{"formula": "VFe", "sg": "Pm-3m", "case": "(110) surface, no spin", "xc": "r2SCAN", "electron work function [eV]": 4.5}
{"formula": "La2GdO3", "sg": "P-3m1", "case": "(10-11) surface", "xc": "r2SCAN", "electron work function [eV]": 2.5}
{"formula": "MgZrAl2", "sg": "P4/mmm, tetragonal", "case": "(211) face", "xc": "r2SCAN", "electron work function [eV]": 3.8}
{"formula": "ZrNb2C", "sg": "Cmmm, orthorhombic", "case": "(041) face", "xc": "r2SCAN+rVV10", "electron work function [eV]": 3.2}
{"formula": "ZrVGe", "sg": "I4/mmm, tetragonal", "case": "(001) face", "xc": "r2SCAN", "electron work function [eV]": 2.9}
{"formula": "Hf4BN2", "sg": "C2/m, monoclinic", "case": "(31-1) face", "xc": "r2SCAN", "electron work function [eV]": 3.5}
{"formula": "Mg3HfRh4", "sg": "P4/mmm, tetragonal", "case": "(111) face", "xc": "r2SCAN", "electron work function [eV]": 3.9}
{"formula": "Sc5C", "sg": "C2/m, monoclinic", "case": "(10-1) face", "xc": "r2SCAN", "electron work function [eV]": 3.4}
{"formula": "YAg2", "sg": "I4/mmm, tetragonal", "case": "(103) face", "xc": "r2SCAN+rVV10", "electron work function [eV]": 3.8}
{"formula": "Tb3AlC", "sg": "Pm-3m, cubic", "case": "(110) face", "xc": "r2SCAN", "electron work function [eV]": 2.3}
{"formula": "Ag3Sn2Te4", "sg": "C2/c, monoclinic", "case": "(021) face", "xc": "r2SCAN+rVV10", "electron work function [eV]": 4.9}
{"formula": "CaMg2Pt", "sg": "Cmcm, orthorhombic", "case": "(010) face", "xc": "r2SCAN", "electron work function [eV]": 2.8}
{"formula": "TiNb2C3", "sg": "Immm, orthorhombic", "case": "(103) face", "xc": "r2SCAN", "electron work function [eV]": 3.6}
{"formula": "ErPd3Zn2", "sg": "P-3m1, trigonal", "case": "(11-20) face", "xc": "r2SCAN", "electron work function [eV]": 4.0}
{"formula": "CsCl-type NiGa", "case": "(211) face, no spin", "xc": "LDA", "electron work function [eV]": 4.9}
{"formula": "Dy2MgSi2", "sg": "P4/mbm", "case": "(201) surface", "xc": "r2SCAN", "electron work function [eV]": 3.7}
{"formula": "Sc3ZrO6", "sg": "P2_1/m, monoclinic", "case": "(30-1) face", "xc": "r2SCAN+rVV10", "electron work function [eV]": 3.4}
{"formula": "D019 WIr3", "case": "(20-21) face", "xc": "r2SCAN+rVV10", "electron work function [eV]": 5.3}
{"formula": "ZrPtSi", "sg": "Pnma, orthorhombic", "case": "(101) face", "xc": "PBEsol", "electron work function [eV]": 3.7}
{"formula": "LiRu3Al4", "sg": "Im-3m, cubic", "case": "(211) face", "xc": "r2SCAN", "electron work function [eV]": 4.0}
{"formula": "Ir4Zn3Si", "sg": "I4/mmm", "case": "(114) surface", "xc": "r2SCAN", "electron work function [eV]": 5.1}
{"formula": "Zr5InBi3", "sg": "P6_3/mcm, hexagonal", "case": "(11-22) face", "xc": "r2SCAN", "electron work function [eV]": 3.9}
{"formula": "NiAlGe", "sg": "F-43m, cubic", "case": "(110) face, no spin", "xc": "r2SCAN+rVV10", "electron work function [eV]": 4.8}
{"formula": "Cu6Ge", "sg": "R-3, rhombohedral", "case": "(0001) face", "xc": "r2SCAN", "electron work function [eV]": 4.8}
{"formula": "Bi2SbTe3", "sg": "P-3m1, trigonal", "case": "(0001) face", "xc": "r2SCAN+rVV10", "electron work function [eV]": 4.5}
{"formula": "ZrIn3", "sg": "I4/mmm", "case": "(114) surface", "xc": "r2SCAN", "electron work function [eV]": 4.1}
{"formula": "Ho3Cu7Si4", "sg": "C2/m, monoclinic", "case": "(112) face", "xc": "r2SCAN", "electron work function [eV]": 4.0}
{"formula": "GdPt2Sn", "sg": "P63/mmc", "case": "(10-13) surface", "xc": "r2SCAN", "electron work function [eV]": 3.8}
{"formula": "V6Si5", "sg": "Ibam, orthorhombic", "case": "(121) face", "xc": "r2SCAN", "electron work function [eV]": 4.1}
{"formula": "CaSc4Au5", "sg": "P4/mmm, tetragonal", "case": "(110) face", "xc": "r2SCAN", "electron work function [eV]": 3.5}
{"formula": "Ti6VO12", "sg": "R-3, rhombohedral", "case": "(10-10) face", "xc": "r2SCAN", "electron work function [eV]": 3.9}
{"formula": "A15 Ta3Au", "sg": "Pm-3n, cubic", "case": "(221) face", "xc": "r2SCAN+rVV10", "electron work function [eV]": 4.1}